DFT (PBEsol) predicts that randomly distributed substitutional Al on Si sites in nickel silicide NiSi (Pnma, no. 62) (Si-site fraction 24%, overall site fraction 12.0/100) (remark: a cell changed shape, which a film might not allow) has a r.m.s. atomic displacement √⟨u²⟩ relative to the lattice sites of 0.11 Å and a largest eigenvalue of the strain tensor relative to the volume-matched perfect crystal, in any cell, accurate to within 2 points of 4.6 %.